DFT results

defect chalcopyrite zinc aluminum telluride; r2SCAN+rVV10; volume 30.6 Å³/atom
ZrCuGe (Pnma, no. 62); r²SCAN; bulk modulus 146 GPa
LaTaN3 (Cm, no. 8); r²SCAN; density 8.61 g/cm³; energy above competing phases 54 meV/atom; cohesive energy 6.63 eV/atom
Sr3Ir (Cmcm); r2SCAN+rVV10; calculated band gap 0.00 eV
Ca24Co5TiO36 (P-3); r2SCAN+U; shear modulus 69 GPa; Young's modulus 175 GPa
ScTiN2 (R-3m, no. 166); r²SCAN; formation energy -2.07 eV/atom
ordered Ge0.5Si0.5S2 (I-4, no. 82), interstitial zinc atom (Zn_i); r²SCAN; voltage for one added Zn atom -0.45 V; volume that one added Zn atom takes up 27.0 Å³; change of the cell's net moment with one Zn atom added 0.00 μB
Ba8AuBi5 (I-4); r2SCAN+rVV10; net magnetic moment 0.00 μB/atom
anti-La2O3-type trimagnesium dinitride; r²SCAN; bulk modulus 119 GPa
Sc5Rh2Al4(110) slab (Pbam, no. 55); r²SCAN; surface energy 1.63 J/m2
ZnAlPSe (R3m, no. 160); the study of doping limits (r2SCAN, against HSE06's band edges); n-type doping limit below the conduction-band bottom 0.575 eV; p-type doping limit above the valence-band top 0.65 eV
sidorenkite (sodium manganese carbonophosphate); r2SCAN+U+rVV10; density 3.05 g/cm³; energy above competing phases -14 meV/atom; vs lab value: density = 2.9 g/cm³ (sidorenkite)